[HSE06] zinc blende cadmium monosulfide (space group F4̄3m), K on the Cd site (KCd) (remark: a charge may not be stable; not checked against measurements): max. stable charge state q = 2 e
[r2SCAN with HSE06 band edges] HfZrO₄ (hafnium zirconate) (space group Cmmm), Rh on the Hf site (RhHf) (remark: a charge may not be stable; a further charge may be stable; the carriers may be the host's own): max. stable charge state q = 3 e